Simulation summary

Within PBE+D3(BJ), hexagonal ordered AlSe0.5S0.5 (space group P-6m2) is found to have an energy of formation of -0.78 eV per atom.
Within AM05, hexagonal ordered Ba0.5Sr0.5Pt5 (space group P6/mmm) is found to have a density of states within about 0.4 eV of the Fermi level of 0.755 states/eV per atom.
Within PBEsol, orthorhombic ordered Cd0.5Mg0.25Zn0.25Se (space group P2221) is found to have a volume of 26.1 Å³ per atom.
tetragonal SiWO5 (space group I4mm) (at 20 GPa) was studied in PBEsol, where its calculated band gap equals 1.74 eV.